{"compound": "diffusion of the pair of substitutional B and a vacancy on Si sites along the (112)[1-10] symmetric tilt grain boundary in C11b MoSi2", "method": "DFT (r2SCAN)", "remark": "not checked against measurements", "ΔE_seg (reference: same defect in bulk MoSi₂, negative = segregation favored) [eV]": -3.07}